Simulation summary

According to DFT-PBEsol, Pb3MgSe2Te2 (space group Cmm2) has an onset of strong absorption (10 per μm) of 1.439 eV, a reflectance at 589 nm of 56.03 %, a refractive index at 589 nm of 5.388, an extinction coefficient at 589 nm of 2.865 and an extinction coefficient at 193 nm of 1.911. According to vdW-DF2, LaCr2SiGeC (space group P4mm) has a net moment of 0.2 μB per atom. According to PET-OMAD-S+D3(BJ) (machine-learned potential), W2HfSe8 (space group P-3m1) (remark: doubtful: it relaxed to a cell whose proportions differ from the given one's by over 8%) has a lowest optical phonon at the zone centre (negative if imaginary) of 18.16 cm⁻¹. According to PET-OMat-S (machine-learned potential), AgCo4Rh3 (space group Cm) has a volume of 13 Å³ per atom. At the mBEEF level, SnCd2MgSe4 (space group Imm2) shows a reflectance at 589 nm of 30.98 %, a refractive index at 589 nm of 3.284, an extinction coefficient at 589 nm of 0.825, a refractive index at 193 nm of 1.666 and an extinction coefficient at 193 nm of 1.666. According to OFR2, AuYOS (space group Cmme) (under biaxial strain of -1% in the (001) plane) has a theoretical smallest direct gap of 0.503 eV. According to HSE06+D3(BJ), C4H8N10O8 (space group P-1) (pressurized to 6 GPa) (remark: doubtful) has a mean electron mass of 3.44 electron masses. At the DFT-PBEsol level, AlCo2Ta2 (space group P4/mbm) shows a volume of 14 Å³ per atom. At the hybrid DFT (HSE06) level, USi2 (space group Cmmm) (remark: doubtful: it includes the strain energy of another functional's geometry) shows an energy of formation of -0.3 eV per atom. Experimentally, USi2 (phase not stated) has a formation enthalpy of -31.1 kcal/mol (298 K). According to DFT (r2SCAN), TiNi2Ga (space group P4/mmm) (-1.6% biaxial strain in the (001) plane) has a strain normal to the (001) plane of 2.019 %. At the vdW-DF-cx level, Bi3S4 (space group C2/m) shows an energy of formation of -0.5 eV per atom. According to SevenNet-0 (machine-learned potential), Al2Co3 (space group P4/mmm) (under biaxial strain of +0.5% in the (001) plane) has an energy relative to the unstrained cell of 0.327 meV/atom and a mean in-plane stress, positive in tension of 0.915 GPa. At the hybrid DFT (HSE06) level, InCu2BSe4 (space group Aem2) (remark: doubtful: it includes the strain energy of another functional's geometry) shows an energy relative to the I-4 order of 36.92 meV/atom. At the HISS level, Mo2TaB2 (space group P4/mbm) (under biaxial strain of +2.4% in the (001) plane) shows a theoretical band gap of 0.0 eV. At the PET-OMAD-S (machine-learned potential) level, ordered Cd0.6Mg0.4Te (space group R3m) (under biaxial strain of +2.4% in the (0001) plane) shows an energy relative to the unstrained cell of 7.810 meV/atom and a mean in-plane stress, positive in tension of 1.540 GPa. According to evGW@r2SCAN, KrF3 (space group P2_1/c) (pressurized to 1 GPa) has a theoretical band gap of 7.9 eV. According to DFT-PBEsol, Al8Cu3Co (space group C222) (remark: doubtful) has a density of states within about 0.4 eV of the Fermi level of 0.389 states/eV per atom. According to MACE-MPA-0 (machine-learned potential), Cu2SiSe4 (space group I-42m) has an energy of formation of -0.2 eV per atom. According to DFT-PBEsol, Pd5Ni (space group C2/m) has a theoretical band gap of 0.0 eV. At the DFT (r2SCAN) level, BeCd3S2Te2 (space group Pm) (under biaxial strain of -1.5% in the (001) plane) shows a volume of 26 Å³ per atom. According to DFT-PBEsol, LaLi2NaP2 (space group P-3m1) has an energy of formation of -0.9 eV per atom. At the DFT-PBEsol level, AgAsSe (space group P2_1/m) shows an energy of formation of 0.0 eV per atom. At the SOGGA level, Ni3Co4Ag (space group C2/m) (remark: doubtful: it includes the strain energy of another functional's geometry) shows an energy of formation of 0.2 eV per atom. According to PET-OMat-S (machine-learned potential), AgPtCa4 (space group C2/c) has a shear modulus (Hill average) of 9.95 GPa, a Young's modulus (Hill average) of 26.71 GPa, a Poisson's ratio (Hill average) of 0.343, a longitudinal speed of sound in a polycrystal of 3.148 km/s, a transverse speed of sound in a polycrystal of 1.540 km/s and an elastic Debye temperature of 164.7 K.